DFT results

Calculations on Ba:Hf$_{0.5}$Zr$_{0.5}$O$_{2}$ in the antipolar Pbca phase, 3.12 cation% Ba, with compensating V_O on 1.56% of O sites (Zr$_{16}$Hf$_{15}$BaO$_{63}$ SQS supercell, one configuration, matched to the polar phase's (111) plane at +2% biaxial strain, own lowest-energy orientation) with HSE06 on r²SCAN+rVV10 geometries (remark: not checked against measurements) yield a ΔE vs. polar Pca21 film of -1.4 meV per formula unit.